Calculations on Se-site N (N_Se) in In1 Se3 Si1 (#12) (Wyckoff site 4i, x = 0.14, y = 0, z = 0.92) with r2SCAN+rVV10 with HSE06 band edges yield a number of unpaired electrons (q = +1) of 0.00, a number of unpaired electrons (q = 0) of 1 and a number of unpaired electrons (q = -1) of 0.00.
With r2SCAN with HSE06 band edges, we obtain for Si on Hf's site in HfO2 (Pca21) (remark: further charges may be stable) a number of unpaired electrons (q = 0) of 0.00, a number of unpaired electrons (q = -1) of 1 and a number of unpaired electrons (q = -2) of 0.00.
Calculations on Zn-site vanadium in defect chalcopyrite zinc aluminum telluride with r2SCAN+rVV10 with HSE06 band edges (remark: further charges may be stable) yield a number of unpaired electrons (q = +1) of 2, a number of unpaired electrons (q = 0) of 3 and a number of unpaired electrons (q = -1) of 4.
With r2SCAN with HSE06 band edges, we obtain for a vacancy on the O sublattice (V_O) in orthorhombic barium metaniobate (#20) (Wyckoff site 8c, atomic coordinates -0.0, 0.16, 0.61) (remark: further charges may be stable; The perfect crystal gains by a distortion that a defect or a carrier set off in another calculation, so it is probably unstable at 0 K, and these numbers are for the undistorted form) a number of unpaired electrons (q = +2) of 0.00 and a number of unpaired electrons (q = +1) of 1.
With r2SCAN with HSE06 band edges, we obtain for O-site F (F_O) in Al2 O7 Sb2 Sr1 (#155) (on the 3b lattice site at 0, 0, 0.5) (remark: further charges may be stable) a number of unpaired electrons (q = +1) of 0.00 and a number of unpaired electrons (q = 0) of 1.
With r2SCAN with HSE06 band edges, we obtain for a Ga-on-Ti antisite (Ga_Ti) in Ga4TiO8 (gallium titanium oxide) (#12) a number of unpaired electrons (q = +1) of 0.00, a number of unpaired electrons (q = 0) of 1 and a number of unpaired electrons (q = -1) of 0.00.
With r2SCAN with HSE06 band edges, we obtain for Si-site Co (Co_Si) in moissanite-6H (silicon carbide) (2b site (1/3, 2/3, 0.17)) a number of unpaired electrons (q = +1) of 0.00, a number of unpaired electrons (q = 0) of 1, a number of unpaired electrons (q = -1) of 2 and a number of unpaired electrons (q = -2) of 3.
With r2SCAN with HSE06 band edges, we obtain for V on Mg's site in CuMgVO4 (Cmcm) (remark: further charges may be stable) a number of unpaired electrons (q = +2) of 1, a number of unpaired electrons (q = +1) of 2 and a number of unpaired electrons (q = 0) of 3.
With r2SCAN with HSE06 band edges, we obtain for C on N's site in LaMg2NbN4 (Pmn21) (site 2a at 0 0.14 0.53) (remark: further charges may be stable) a number of unpaired electrons (q = +3) of 0.00, a number of unpaired electrons (q = 0) of 1 and a number of unpaired electrons (q = -1) of 0.00.
With r2SCAN with HSE06 band edges, we obtain for Mg-site Li (Li_Mg) in Mg2 S1 Se2 Zn1 (#36) (remark: further charges may be stable) a number of unpaired electrons (q = 0) of 1 and a number of unpaired electrons (q = -1) of 0.00.
With r2SCAN+rVV10 with HSE06 band edges, we obtain for a vacancy on the Ge sublattice (V_Ge) in Ga2 Ge1 Te1 (#122) a number of unpaired electrons (q = 0) of 0.00, a number of unpaired electrons (q = -1) of 1 and a number of unpaired electrons (q = -2) of 0.00.
With r2SCAN with HSE06 band edges, we obtain for B vacancy in CuBSeS (Cc) a number of unpaired electrons (q = 0) of 1, a number of unpaired electrons (q = -1) of 0.00, a number of unpaired electrons (q = -2) of 1 and a number of unpaired electrons (q = -3) of 0.00.
With r2SCAN with HSE06 band edges, we obtain for a native Mg interstitial (Mg_i) in MgZnS2 (magnesium zinc sulfide) (#26) a number of unpaired electrons (q = +2) of 0.00 and a number of unpaired electrons (q = +1) of 1.
With r2SCAN with HSE06 band edges, we obtain for an interstitial H atom (H_i) in Ba1 Cu2 F2 Se2 Sr1 (#99) a number of unpaired electrons (q = +1) of 0.00, a number of unpaired electrons (q = 0) of 1 and a number of unpaired electrons (q = -1) of 0.00.
With r2SCAN with HSE06 band edges, we obtain for O-site N (N_O) in yttrium scandate (#73) (16f (0.12, 0.11, 0.16)) a number of unpaired electrons (q = +3) of 2, a number of unpaired electrons (q = +2) of 1, a number of unpaired electrons (q = +1) of 0.00, a number of unpaired electrons (q = 0) of 1 and a number of unpaired electrons (q = -1) of 0.00.
With r2SCAN with HSE06 band edges, we obtain for a vacancy on the Ge sublattice (V_Ge) in As4 Ca3 Ge2 (#14) (4e (0.21, 0.63, 0.03)) (remark: further charges may be stable) a number of unpaired electrons (q = +2) of 0.00, a number of unpaired electrons (q = 0) of 0.00, a number of unpaired electrons (q = -3) of 1 and a number of unpaired electrons (q = -4) of 0.00.
With r2SCAN with HSE06 band edges, we obtain for a vanadium-on-Zn antisite in BiZn2VO6 (bismuth zinc vanadium oxide) (#2) (Wyckoff site 2i, x = 0.28, y = 0.39, z = 0.67) a number of unpaired electrons (q = +3) of 0.00, a number of unpaired electrons (q = +2) of 1, a number of unpaired electrons (q = +1) of 2, a number of unpaired electrons (q = 0) of 3 and a number of unpaired electrons (q = -1) of 4.
With r2SCAN with HSE06 band edges, we obtain for In-site Mg (Mg_In) in InAlN2 (indium aluminum nitride) (#122) (remark: further charges may be stable) a number of unpaired electrons (q = 0) of 1 and a number of unpaired electrons (q = -1) of 0.00.
With r2SCAN+rVV10 with HSE06 band edges, we obtain for a native Sb interstitial (Sb_i) in Al2 As1 Sb1 (#115) a number of unpaired electrons (q = +3) of 0.00, a number of unpaired electrons (q = +2) of 1, a number of unpaired electrons (q = +1) of 0.00, a number of unpaired electrons (q = 0) of 1 and a number of unpaired electrons (q = -1) of 0.00.
With r2SCAN with HSE06 band edges, we obtain for Sb-site Te (Te_Sb) in B1 O3 Sb1 Sr3 (#194) a number of unpaired electrons (q = +1) of 0.00 and a number of unpaired electrons (q = 0) of 1.
Calculations on Zr on Ac's site in Cs2Ac2ZrSe6 (C2/m) with r2SCAN+rVV10 with HSE06 band edges (remark: further charges may be stable) yield a number of unpaired electrons (q = +1) of 0.00 and a number of unpaired electrons (q = 0) of 1.
Calculations on Ga-site Cr (Cr_Ga) in chalcopyrite Ga2AsP (#122) with r2SCAN with HSE06 band edges yield a number of unpaired electrons (q = +1) of 2, a number of unpaired electrons (q = 0) of 3, a number of unpaired electrons (q = -1) of 4 and a number of unpaired electrons (q = -2) of 5.
With r2SCAN+rVV10 with HSE06 band edges, we obtain for a vacancy on the N sublattice (V_N) in C11H13ClN2O2 (#4) (Wyckoff position 2a (0.15, 0.18, 0.61)) a number of unpaired electrons (q = 0) of 1 and a number of unpaired electrons (q = -1) of 0.00.
With r2SCAN with HSE06 band edges, we obtain for a vacancy on the Mg sublattice (V_Mg) in Ba2 C6 Mg1 N6 O6 (#148) (remark: further charges may be stable) a number of unpaired electrons (q = -1) of 1 and a number of unpaired electrons (q = -2) of 0.00.
Calculations on Ge-site Fe (Fe_Ge) in barium tetragermanate (#150) (Wyckoff position 1a (0, 0, 0)) with r2SCAN with HSE06 band edges (remark: further charges may be stable) yield a number of unpaired electrons (q = +1) of 3 and a number of unpaired electrons (q = -1) of 5.
With r2SCAN with HSE06 band edges, we obtain for a vacancy on the O sublattice (V_O) in Ba3Sr4O7 (barium strontium oxide) (#71) (Wyckoff position 4j (0.5, 0, 0.07)) (remark: further charges may be stable) a number of unpaired electrons (q = +2) of 0.00, a number of unpaired electrons (q = +1) of 1 and a number of unpaired electrons (q = 0) of 0.00.
Calculations on an interstitial Li atom (Li_i) in Au2 O7 Se2 (#32) with r2SCAN+rVV10 with HSE06 band edges (remark: further charges may be stable) yield a number of unpaired electrons (q = +1) of 0.00 and a number of unpaired electrons (q = 0) of 1.
Calculations on N on O's site in Ba3MgSb2O9 (P63/mmc) (site 6h at 0.52 0.04 0.25) with r2SCAN with HSE06 band edges yield a number of unpaired electrons (q = +1) of 0.00, a number of unpaired electrons (q = 0) of 1 and a number of unpaired electrons (q = -1) of 0.00.
With r2SCAN with HSE06 band edges, we obtain for Mg-site Co (Co_Mg) in antifluorite magnesium stannide (remark: further charges may be stable) a number of unpaired electrons (q = -1) of 2.
Calculations on a native Se interstitial (Se_i) in S3 Sb4 Se3 (#26) with r2SCAN+rVV10 with HSE06 band edges (remark: further charges may be stable) yield a number of unpaired electrons (q = +4) of 0.00, a number of unpaired electrons (q = +3) of 1, a number of unpaired electrons (q = 0) of 0.00 and a number of unpaired electrons (q = -2) of 0.00.
With r2SCAN+rVV10 with HSE06 band edges, we obtain for an As-on-In antisite (As_In) in As3 In4 P1 (#215) a number of unpaired electrons (q = +2) of 0.00, a number of unpaired electrons (q = +1) of 1 and a number of unpaired electrons (q = 0) of 0.00.
With r2SCAN with HSE06 band edges, we obtain for Cl on O's site in ErMoO4Cl (C2/m) (site 8j at 0.2 0.31 0.15) a number of unpaired electrons (q = +1) of 0.00 and a number of unpaired electrons (q = 0) of 1.